α-cristobalite SiO2(101) with 4.9 single silanols per nm², Hf atom (in C7H17HfN2O2; bonded to 2 N and 2 O, and to 2 O of the surface) of the adsorbed product of the step O-Hf(NEtMe)3* + HCOOH → O-Hf(NEtMe)2(O2CH)* + HNEtMe (earlier: Hf(NEtMe)4 binds at O-H and loses NEtMe as HNEtMe), coverage 0.61 per nm² / r2SCAN+rVV10 (remark: the product may have lower forms) / minimum Hf–N bond length: 2.01 Å / maximum Hf–N bond length: 2.09 Å / minimum Hf–O bond length: 2.23 Å / maximum Hf–O bond length: 2.33 Å / closest Hf–O contact distance to the surface: 1.96 Å / d_max(Hf–O_surf): 2.47 Å